At the DFT (r2SCAN) level, an O atom (bonded to 2 In and 2 Zn; 3.29 Å from the defect) at interstitial H (charge -1; as a hydroxyl; nearest metals Ga at 2.4 Å, Zn at 2.5 Å, In at 2.5 Å, Zn at 3.0 Å and In at 3.0 Å) in low-density amorphous InGaZnO₄ (4.75 g/cm³) (remark: not checked against measurements; a learned potential made the glass; it may ionize in a larger cell; metals trap two of the electrons, and in HSE06 such forms are almost never as stable as charge +1; without the cell's charged background, about 0.2 eV higher per unit of positive charge; with the core hole its sign may differ) shows an initial-state O 1s core-level shift (CLS) from the mean O binding energy in the defect-free film of -0.30 eV and an initial-state chemical shift of the O 1s XPS binding energy from the same atom's defect-free value of -0.20 eV.